DFT results

When an N atom (in C6H18HfN3; bonded to 2 C and Hf, and to Hf of the surface) of the adsorbed product of the step O-H* + Hf(NMe2)4 → O-Hf(NMe2)3* + HNMe2 on amorphous HfO2 bearing 6.7 OH groups per square nanometer (adsorbate coverage of 0.84 per nm²) is calculated with PBEsol ΔSCF on r2SCAN+rVV10 geometries (remark: not checked against measurements; one small patch, and a learned potential made the glass; the product may have lower forms), the N 1s ΔBE (ref.: N bound to 2 C and 1 Hf in gaseous Hf[N(CH3)2]4) is -0.64 eV.

We ran PBE0-D3(BJ)//ωB97X-D3(BJ) on the gas-phase dissociative ionization e⁻ + InMeBr2 → InMeBr + Br⁺ + 2 e⁻ (remark: not checked against measurements) and found that its thermochemical threshold Eth(0 K) is 15.14 eV.

We ran rev-vdW-DF2//r2SCAN+rVV10 on the reaction MoO2Cl* → MoO2* + Cl* (further dissociation; following MoO2Cl2 → MoO2Cl* + Cl*; the grafted Mo is bonded to two O of the surface) on wurtzite-structured ZnO(10-10) with no adsorbates (A = 1.34 nm² per surface cell) (remark: not checked against measurements) and found that its energy change of the reaction is 0.24 eV and its E_rxn to the product, at the best site located is -0.55 eV.

We ran harmonic transition-state theory on RPBE//rev-vdW-DF2 on the reaction CF4* → CF3* + F* on Mo(110) and found that its log10 kf(200 °C) in s⁻¹ is -0.9, its log10 kf(300 °C) in s⁻¹ is 1.5, its log10 kf(400 °C) in s⁻¹ is 3.2, its log10(k_rev/s⁻¹) at 300 °C, per site at unit coverages is -7.9 and its log10 of the reactive sticking coefficient at 300 °C is -13.9.